Crystal; Symmetry; Theory; Remark; Lattice constant c [Å]
Fe₂Li₂PAs; P4mm, tetragonal; PBEsol; doubtful; 5.988